DFT results

θ-Al2Cu (I4/mcm) was studied in LDA, where its N(E) within ~0.4 eV of E_F equals 0.339 states/eV per atom.
Within r2SCAN, Sn₂Pb₂Si₄C₅Ge₃ (Pm, monoclinic) is found to have a N(E) within ~0.4 eV of E_F of 0.177 states/eV per atom and an energy of mixing ΔE_mix (reference states: Sn₄Si₄C₅Ge₃ and Pb₄Si₄C₅Ge₃, both in space group Pm) of -16.26 meV/atom.
Within rev-vdW-DF2, intermetallic AuCuSn₂ (P-6m2, hexagonal) (remark: doubtful) is found to have a N(E) within ~0.4 eV of E_F of 0.307 states/eV per atom.
Within PBE, Pd2SnGe (Pmn21) is found to have a N(E) within ~0.4 eV of E_F of 0.269 states/eV per atom.
Within PBE, AgW3 (Fm-3m) is found to have a N(E) within ~0.4 eV of E_F of 0.990 states/eV per atom.
Within LDA, a neutral vacant selenium site (site 2 of 3) in TaMoSSe₃ (P3m1, trigonal) (24-atom simulation cell) (remark: doubtful) is found to have a N(E) within ~0.4 eV of E_F of 0.522 states/eV per atom.
ordered Mg₂Sn₀.₅Si₀.₅ (P4/mmm, tetragonal) was studied in optB88-vdW, where its N(E) within ~0.4 eV of E_F equals 0.086 states/eV per atom and its maximum zone-centre vibrational frequency of the computational cell equals 325.9 cm⁻¹.
Within r2SCAN, ordered Hf₀.₅Zr₀.₅Mo₂ (F-43m, cubic) is found to have a N(E) within ~0.4 eV of E_F of 0.548 states/eV per atom.
A neutral vacant selenium site in TaWS₃Se (P3m1, trigonal) (24-atom simulation cell) was studied in PBE+D3(BJ) (remark: doubtful), where its N(E) within ~0.4 eV of E_F equals 0.404 states/eV per atom.
Pt4Te5S3 (P3m1) was studied in LDA, where its N(E) within ~0.4 eV of E_F equals 0.345 states/eV per atom.
Within WC, a neutral silver-on-tin antisite in silver tin diselenide (R-3m, rhombohedral) (28-atom simulation cell) is found to have a N(E) within ~0.4 eV of E_F of 0.381 states/eV per atom.
Neutral interstitial silver in 2H-silver (36-atom simulation cell) was studied in PBEsol (remark: doubtful: the k-mesh, or the interpolation on it, may be too coarse), where its N(E) within ~0.4 eV of E_F equals 0.266 states/eV per atom.